Computed values

formula & symmetry & system & theory & remark & result \\
\hline
interstitial Cl in a non-crystalline In-Ga-Zn mixed oxide (In:Ga:Zn = 5:1:6 by moles of metal) & - & at a site where it rests at charge -1 as a chloride ion, with Cl bonded to Zn at 2.42 Å, Ga at 2.69 Å, Zn at 2.75 Å, In at 2.85 Å, Fermi level at the conduction band minimum, against ½Cl2 & HISS & a learned potential made the glass; not checked against measurements; one site in one model & E^f (q = -1) -1.33 eV \\
β-Si3N4(10-10) with NH2 and NH coverages of 4.5 and 4.5 nm⁻² & - & etch step (*N)3Si(NH2) + H2O(g) → (*N)2Si(NH2)(OH) + *NH (H2O breaking the Si-N back bond), supercell cross-section 1.32 nm² & rev-vdW-DF2//r2SCAN+rVV10 & not checked against measurements & adsorption energy of the pre-reaction complex (negative if exothermic) -0.59 eV; reaction energy ΔE at the best site identified (product minus isolated reactants) -0.51 eV \\
Cl-terminated Si(100)-(2×1), one Cl per dimer atom & - & etch step (*Si)2(*SiCl)Si• + Br2(g) → (*Si)2(*SiCl)SiBr + Br(g) (the dangling bond taking Br from Br2), 1.18 nm^2 surface supercell & rev-vdW-DF2//r2SCAN+rVV10 & not checked against measurements; without the halogen atom's spin-orbit coupling & reaction energy from the separated reactants to the separated products -1.19 eV; reaction energy from the separated reactants to the adsorbed products, before desorption -1.61 eV \\
AlOF (amorphous) & - & reaction Al(py)2* + 3 F* → Al vacancy + AlF3(py)2(g) (py = pyridine) at a top Al atom (originally bonded to 4 F and 2 O), after surface restructuring, in a cell of 1.39 nm² & rev-vdW-DF2//r2SCAN+rVV10 & not checked against measurements; a state may be metastable; crowded by its periodic images; one site of one small amorphous model & energy change on desorption of the etch product 2.86 eV \\
N_O defect in a-In-Zn-O (In/Zn = 1/3) & - & EF at the CBM, chemical potentials referenced to ½N2 and ½O2 & hybrid DFT (HSE06) & a learned potential made the glass; not checked against measurements, and a related check on crystals missed & standard deviation of the formation energy over sites, charge state +1 0.53 eV; standard deviation of the formation energy over sites, charge state -1 0.24 eV \\
parallel bilayer of WS2 on MoS2 sliding from AbA BcB to AbA CaC stacking & - & registry given bottom first, anions in caps, strained to a shared lattice constant a & r2SCAN+rVV10 & not checked against measurements & barrier to in-plane interlayer translation out of AbA CaC stacking 14.59 meV per unit cell; areal energy barrier for lateral sliding out of the AbA CaC stacking order 1.674 meV Å⁻²; sliding barrier (out of AbA BcB stacking) 13.68 meV per unit cell; maximum lateral restoring force per unit area for interlayer sliding out of AbA CaC stacking 458 MPa \\
dissociation step *CCHCHCC → *CHCC + *CHC on the (111) facet of Mo & - & - & optB88-vdW//rev-vdW-DF2 & not checked against measurements & ΔE_rxn (species adsorbed separately) -0.25 eV \\
gas-phase dissociative ionization e⁻ + YCl3(OMe2) → YCl3 + Me2O⁺ + 2 e⁻ & - & - & B2GP-PLYP-D3(BJ)//ωB97X-D3(BJ) & not checked against measurements & minimum energy thermochemically required for the reaction at 0 K 11.34 eV \\
reactant complex of the gas-phase ligand exchange Mo(CH2CHCH2)Cp(CO)2 + AlCl3 → MoCpCl(CO)2 + Al(CH2CHCH2)Cl2 & - & singlet spin state & r2SCAN-D4//ωB97X-D3(BJ) & not checked against measurements & H(298 K) − ΣH(free reactants, 298 K) -106.3 kJ/mol \\
gaseous InH2(NEtMe) & - & name: (ethylmethylamido)dihydridoindium & ωB97X-D3(BJ) & - & zero-point energy correction 3.351 eV \\
a free-standing (100) film of 6 cation layers cut from rutile (P42/mnm) TiO2 & - & 2×2 cell, with 3 × (O replaced by 2 F) on each face per 54 Å² cell & r2SCAN+rVV10 & not checked against measurements; the k-mesh can miss a band edge & E_vac − E_CBM(bulk) averaged over both faces 6.25 eV \\
4H-SiC & - & F_i-F_i complex, 4H polytype, charge -1, spin 1/2, about Cs symmetry, nucleus: Si with 4 C at 1.81 to 1.90 Å, 1.81 Å from the atom with the most spin, mean of 2 alike & hybrid DFT (HSE06) & this charge is never the stable one; the isotropic part lacks core polarization & ²⁹Si HFC Axx (principal value of smallest magnitude) 24.4 MHz; intermediate-magnitude principal value of the ²⁹Si hyperfine tensor 24.7 MHz; ²⁹Si A-tensor eigenvalue of greatest magnitude 26.9 MHz \\
Mn impurity at the hcp Ru (10-13)[1-210] symmetric tilt GB & - & sitting substitutionally on Ru positions, solute excess counted as 4.5 solute atoms per nm² & r2SCAN + Landauer transport & this method missed its lab check on pure metals' clean boundaries; the functionals differ widely on the added resistance; what a magnetic solute adds depends strongly on the functional; may not be converged & ΔRA relative to the clean boundary 0.174 fΩ m²; resistance–area product (RA) 0.492 fΩ m²; mean electron reflection probability 46.4 %; Landauer conductance divided by cross-sectional area 0.9428 ×10¹⁵ S/m² \\
gaseous CrO2Me2 & - & name: dimethyldioxochromium & B2GP-PLYP-D3(BJ)//ωB97X-D3(BJ) & not checked against measurements & vertical first electron affinity 1.16 eV \\
hydroxylated α-Al2O3(0001) surface with 15.3 bridging OH groups per nm² & - & band of the bend of OH bonded to two Al (the 4th highest in wavenumber of 4 such; 4 modes per cell) at the reacting site before the step O-H* + O-MoF5* → (O)2MoF4* + HF (earlier: MoF6 binds at O-H and loses F as HF), supercell cross-section 1.4 nm² & rev-vdW-DF2 & not checked against measurements; less sure, as it couples to atoms that were held & surface-normal component of the infrared intensity per cell 31 km/mol \\
amorphous indium zinc oxide (In:Zn = 1:2 in atomic ratio) with interstitial fluorine & - & fluoride site in the -1 state, F bound to 3 Zn (1.98, 2.10, 2.24 Å), EF at the CB edge, vs. ½F2 & DD-PBE0 & a learned potential made the glass; not checked against measurements; one site in one model; includes a lasting rearrangement of the glass & E^f (q = -1) -2.85 eV \\
gas-phase reaction Nb(OEt)5 → NbH(OEt)4 + MeCHO & - & - & ωB97M-V//PBE0-D3(BJ) & not checked against measurements & ΔrH(298 K) 183.2 kJ/mol; ΔG_rxn at 298 K and 1 bar 129 kJ/mol; ΔG_rxn at 500 K and 1 bar 90 kJ/mol; ΔG_rxn at 700 K and 1 bar 51 kJ/mol \\
bare Ag(111) surface & - & ordered monolayer of the thiol C10H5F17S (R-SH → RS* + ½ H2, R = 1H,1H,2H,2H-perfluorodecyl) & rev-vdW-DF2 & not checked against measurements; without the metal adatoms that real thiolates bind; a small difference, which magnifies errors & grafting energy per additional molecule between grafting densities of 2.32 and 2.78 nm⁻² (negative = favourable) -1.2 eV; grafting energy per additional molecule between grafting densities of 2.78 and 3.47 nm⁻² (negative = favourable) -1.4 eV \\
P–P pair (neutral atoms, isolated) & - & lowest-lying state found, unrestricted orbitals & scalar-relativistic CCSD(T) & unlike r2SCAN's & Nα − Nβ at R = 0.5 Å 0.00 \\
clean Si(001)-2×1, calculated in a cell of four dimers & - & neutral Ga atom on Si's site, 1.18 nm² cell & RPBE//r2SCAN+rVV10 & r2SCAN+rVV10 missed its lab check; may include the trapping of the dopant's carrier & energy of the atom in the outermost layer relative to the ninth layer -0.91 eV; segregation energy from the ninth to the second atomic layer, negative if favourable -0.29 eV; segregation energy from the ninth to the third atomic layer (between the dimer rows), negative if favourable -0.16 eV; layer-9-to-layer-3 segregation energy, beneath-dimer-row position, negative values favour segregation -0.33 eV; ΔE_seg (L9 → L4, trough site between dimer rows), <0 favourable 0.03 eV; segregation energy from layer 9 to layer 4 (beneath a dimer row), negative if favorable -0.08 eV \\
exchange reaction MoCl4(g) + Zn(C2H5)2(g) → Mo(C2H5)Cl3(g) + Zn(C2H5)Cl(g) & - & - & ωB97X-D3(BJ) & - & entropy of activation along the spin-triplet route from free reactants at 298 K (1 bar standard state) -189.9 J/(mol K); vibrational zero-point energy of the triplet transition state relative to that of the isolated reactants 4.5 kJ/mol \\
HfSi2 & Cmcm, orthorhombic & N_i center & RPBE & not checked against measurements & formation energy relative to the most stable N site in the extreme Hf-rich limit, where a native defect has zero formation energy 0.39 eV; formation energy relative to the most stable N site in the extreme Si-rich limit, where a native defect has zero formation energy 0.61 eV; ΔEf relative to the most stable N site (midpoint chemical potentials) 0.00 eV \\
dissociative electron attachment to gas-phase MgCl(SH) yielding Mg(SH)⁻ + Cl & - & - & r2SCAN-D4//ωB97X-D3(BJ) & not checked against measurements & minimum energy thermochemically required for the reaction at 0 K 3.46 eV \\
TiAlN2 & I4_1/amd, tetragonal & Ag_Ti center, ordered alloy & optB86b-vdW on r2SCAN geometries & not checked against measurements & defect formation energy of dissolved Ag, chemical potentials fixed by bulk Ag and bulk Ti 6.54 eV \\